DFT results

With DFT-PBEsol, we obtain for BeHg2Zn2Se5 (#119) an average volume per atom of 23.5 A^3/atom. With DFT-PBEsol, we obtain for As3BN4 (#215) an average volume per atom of 11.7 A^3/atom. Calculations on MgIn2SnO6 (#164) with rVV10 yield an E_form of -1.76 eV per atom. With DFT-PBEsol, we obtain for Mn4CP (#97) (at the lattice parameters of Mn4BC) a DOS within ~0.2 eV of EF of 1.183 states/eV per atom, a spin polarization around the Fermi energy of 3.83 % and a maximum local spin moment of 0.196 μB. When unstrained Al2O3 (θ, C2/m) is measured, the band gap is 7.4 eV. Calculations on theta-Al2O3 (#12) (biaxially strained by +1% in the (001) plane) with HLE17 yield a theoretical Eg of 5.50 eV. Calculations on ordered Al1.5Ga0.5O3 (#7) (uniaxial [010] strain of +2%) with DFT-PBEsol yield a lowest zone-centre optic mode frequency (negative when imaginary) of 158.7 cm⁻¹, an average electronic part of the relative permittivity of 3.756 and a static refractive index n(0) averaged over directions of 1.938. With B1WC, we obtain for Cd6TeS4Se (Cm) a theoretical Eg of 1.74 eV. With DFT-PBEsol, we obtain for MgAgInTe3 (#8) a lowest zone-centre optic mode frequency (negative when imaginary) of 28.89 cm⁻¹. Calculations on Al2PBi (Pmc21) with DFT (r2SCAN) yield a lowest zone-centre optic mode frequency (negative when imaginary) of 39.66 cm⁻¹, a direction-averaged lattice contribution to the thermal conductivity at 300 K of 21.74 W m⁻¹ K⁻¹ and a directionally averaged lattice thermal conductivity at 300 K without isotope scattering of 21.74 W m⁻¹ K⁻¹. Calculations on La2Ge2Se (#166) (+1.5% [0001]/[11-20] shear strain) with PET-OMat-S (machine-learned potential) (remark: without LO-TO splitting) yield a top zone-centre optical mode of 201 cm⁻¹. Calculations on B7P2As3Sb2 (#160) with DFT (LDA) (remark: doubtful: it includes the strain energy of another functional's geometry) yield an E_form of 0.06 eV per atom. Calculations on K2HfCl2I4 (#12) (uniaxial [001] strain of -2.4%) with DFT (r2SCAN) yield a unit-cell edge length a of 12.98 Å, a b-axis length of 8.213 Å, a c of 7.935 Å, a ρ_calc of 4.126 g/cm3, an avg. NN distance rNN of 2.792 Å and a minimum first-shell coordination distance d_min of Cl of 2.429 Å. With DFT-PBEsol, we obtain for β-BaHfP2O8 (biaxially strained by +0.75% in the (0001) plane) an energy relative to the unstrained structure of 1.162 meV per atom and an average in-plane stress (σxx + σyy)/2 (tensile > 0) of 1.657 GPa. With DFT-PBEsol, we obtain for ordered BaSe0.25Te0.75 (#65) an incompressibility of 34 GPa. With DFT-PBEsol, we obtain for Ni2CuSn (P4/mmm) a DOS within ~0.4 eV of EF of 0.517 states/eV per atom. With WC, we obtain for SnSi2Ge3 (#119) (remark: doubtful: the gap is so narrow that the bands may be crossed or inverted) a theoretical minimum direct energy gap of 0.143 eV. Calculations on Zr3Bi (#194) with MS1 yield an E_form of -0.28 eV per atom. With DFT (LDA), we obtain for LaCd3Al2 (#191) an average volume per atom of 21.2 A^3/atom. Calculations on Na2CO3 (#193) with DD-PBE0 yield a theoretical Eg of 9.00 eV. With DFT (r2SCAN), we obtain for RbBiIn2I6 (#146) an orientationally averaged effective hole mass (harmonic average) of 0.782 m_0, a single-crystal elastic constant C11 of 10.76 GPa, a single-crystal elastic constant C12 of 10.10 GPa, a single-crystal elastic constant C13 of 10.00 GPa and a single-crystal elastic constant C33 of 13.35 GPa. With r2SCAN+SOC, we obtain for W6AlSi (#200) an E_form of -0.06 eV per atom. With MACE-MPA-0 (machine-learned potential), we obtain for Sr2HgO2Br2 (#12) a lowest zone-centre optic mode frequency (negative when imaginary) of 42.55 cm⁻¹. With hybrid DFT (HSE06), we obtain for MgZr3As (Pm-3m) an average volume per atom of 25.1 A^3/atom. With SevenNet-l3i5 (machine-learned potential), we obtain for Zr6PtBiSb (#174) an incompressibility of 109 GPa. With SOGGA, we obtain for SnGe4C (#119) (at 1 GPa) an average volume per atom of 19.9 A^3/atom. With PET-OMat-S (machine-learned potential), we obtain for Sr3PCl3 (#221) an average volume per atom of 31.7 A^3/atom. Calculations on NbW2MoB4 (#38) with PET-MAD-S 1.6 (machine-learned potential) yield a lowest zone-centre optic mode frequency (negative when imaginary) of 131.1 cm⁻¹. Calculations on Ga2Te5 (#87) with MACE-MPA-0 (machine-learned potential) (remark: without LO-TO splitting) yield a top zone-centre optical mode of 205 cm⁻¹. With hybrid DFT (HSE06), we obtain for V2Sn (#139) a DOS within ~0.2 eV of EF of 0.453 states/eV per atom and an avg. Fermi velocity vF of 4.485 10⁵ m/s. Calculations on TaVMoS6 (#156) with HSE06+D3(BJ) yield a net spin moment of 0.11 μB per atom. With DFT-PBEsol, we obtain for Sr2AuP (#160) an E_form of -0.81 eV per atom. Calculations on CaScSe2 (#123) with revTPSS yield an average volume per atom of 22.7 A^3/atom.